When monoclinic AgMn₂Se₃ in Cc, #9 is calculated with r²SCAN+rVV10, the volume is 24.8 Å³ per atom.